| crystal | symmetry | theory | remark | formation energy per atom [eV/atom] | expt. |
|---|---|---|---|---|---|
| Sc2Pd2ZnAu | Amm2 | PET-MAD-S 1.6 (machine-learned potential) | - | -0.80 | - |
| cubic BP | - | r2SCAN | - | -0.49 | formation enthalpy -27.6 kcal/mol (cubic, 298 K) |
| Zn2Cu3Ge | R-3m | r2SCAN | - | 0.05 | - |
| SrPbHf2O6 | Imm2 | optB86b-vdW | doubtful: it includes the strain energy of another functional's geometry | -3.23 | - |
| ZrNbWAl$_{9}$ | Fmm2 | r2SCAN | - | -0.39 | - |
| Cs2RbKF4 | P2/m | PET-MAD-S 1.6+D3(BJ) (machine-learned potential) | - | -2.94 | - |
| K$_{4}$BeAs$_{2}$ | R$\bar{3}$m | GAM | doubtful: it includes the strain energy of another functional's geometry | -0.13 | - |
| ScSb$_{3}$Se$_{2}$Te$_{4}$ | R3m | rVV10 | - | -0.46 | - |
| Li$_{2}$Ga$_{2}$SSe$_{3}$ | C2 | SevenNet-0 (machine-learned potential) | - | -0.94 | - |
| Li$_{2}$CdSiSe$_{2}$Te$_{2}$ | Fmm2 | PET-MAD-S 1.6+D3(BJ) (machine-learned potential) | - | -0.79 | - |
| Pd4Ag3Au | R-3m | r²SCAN+rVV10 | doubtful: it includes the strain energy of another functional's geometry | -0.09 | - |
| TiMoGe$_{4}$ | Cmmm | LAK | - | -0.07 | - |
| HfTa$_{3}$Ti$_{6}$Ir$_{2}$ | R3m | r²SCAN+rVV10 | doubtful: it includes the strain energy of another functional's geometry | -0.42 | - |
| BeOsGe | I4mm | TM | - | -0.27 | - |
| YAuSn | P6$_{3}$mc | SCAN+rVV10 | - | -1.11 | - |
| Cu$_{3}$S | Cmcm | HSE06 | doubtful: it relaxed to a cell whose proportions differ from the given one's by over 8% | 0.03 | - |
| NbRuIrMo | Pmmm | LDA | - | -0.24 | - |
| InGaAlSbP$_{4}$ | Pm | HSE06 | - | -0.19 | - |
| CaYNO | P4/mmm | r2SCAN | - | -2.59 | - |
| RbKNaP | P6$_{3}$mc | rVV10 | - | -0.33 | - |
| TaW$_{2}$Ru | F$\bar{4}$3m | PBEsol | - | -0.04 | - |
| HfSnSe3Te | P3m1 | rVV10 | - | -0.66 | - |
| Y$_{2}$TeS | R3m | PBEsol | - | -1.82 | - |
| B$_{3}$AlN$_{3}$As | Pm | r²SCAN-L | - | -0.58 | - |
| ScNbAs | P4/nmm | PBEsol | - | -0.92 | - |
| ZrPt2SSe5 | P3m1 | rVV10 | - | -0.68 | - |
| Na$_{2}$CaZnF$_{6}$ | Fm$\bar{3}$m | r2SCAN | - | -3.09 | - |
| HfTiSe2Te2 | Pm | optB88-vdW | - | -1.11 | - |
| GeSbO$_{2}$I | I4mm | PBEsol | - | -1.08 | - |
| Ca2MgTeS2 | C2/c | r²SCAN+D3(BJ)-ATM | doubtful: it includes the strain energy of another functional's geometry | -1.98 | - |
| Sb$_{4}$SSe$_{3}$Te$_{2}$ | R3m | r²SCAN+D4 | doubtful: it includes the strain energy of another functional's geometry | -0.21 | - |
| CsKRbIrH6 | F-43m | r²SCAN+SOC | - | -0.43 | - |